First-principles data

At the HSE06 level, interstitial Mn in GaAl3P4 (P-43m) (an ordered alloy) shows a shortest Mn–P separation, defect charge +2 of 2.41 Å, a shortest Mn–P separation, defect charge +1 of 2.40 Å and a shortest Mn–P separation, defect charge 0 of 2.38 Å.